Simulation summary

* LiNi₂Sn₂ (space group P3̄m1): RPBE RPBE ΔE_ads(*H) -0.11 eV, RPBE E_ad(OH) -0.30 eV, E_ads(H) − E_ads(OH) (RPBE) 0.19 eV
* ScMg₂Ni (space group Pmmm), (010) surface: RPBE RPBE ΔE_ads(*H) -0.12 eV, RPBE E_ad(CO) -0.39 eV, E_ads(H) − E_ads(CO) (RPBE) 0.28 eV
* MoCoNi₂ (space group Pmmn), (001) surface, slab: large: RPBE RPBE ΔE_ads(*H) -0.45 eV, RPBE ΔE_ads(*N) -0.56 eV, ΔE_H* − ΔE_N* (RPBE) 0.12 eV
* La₃Cu₄Si₄ (space group Immm), (001) surface: RPBE RPBE ΔE_ads(*H) -0.53 eV
* NiCu₁₆ZnGe₆ (space group Pm), (001) surface: RPBE RPBE ΔE_ads(*H) -0.15 eV
* CaHf₂N₃ (space group P3̄m1), (101̄2) surface, slab: large: RPBE RPBE ΔE_ads(*H) -0.33 eV
* Ti₆Ta₃Au₄C₆ (space group R3̄m), (0001) surface, slab: large: RPBE RPBE ΔE_ads(*H) 0.44 eV
* Pd₅RhTe₄ (space group P1), (001) surface: RPBE RPBE ΔE_ads(*H) 0.00 eV
* CrTiN₂ (space group R3̄m), (101̄4) surface, slab: large: RPBE RPBE ΔE_ads(*H) 0.24 eV, RPBE E_ad(OH) -0.51 eV, E_ads(H) − E_ads(OH) (RPBE) 0.75 eV
* W2Ge (space group P4/nmm), (001) surface, slab: large: RPBE RPBE ΔE_ads(*H) 0.09 eV, RPBE ΔE_ads(*Cl) -0.46 eV, ΔE_H* − ΔE_Cl* (RPBE) 0.55 eV
* YRhAsO (space group P4/nmm), (001) surface: RPBE RPBE ΔE_ads(*H) -0.58 eV
* Ti₂RuPd₂ (space group I4/mmm), (001) surface, slab: large: RPBE RPBE ΔE_ads(*H) -0.05 eV, RPBE E_ad(OH) 0.06 eV, E_ads(H) − E_ads(OH) (RPBE) -0.11 eV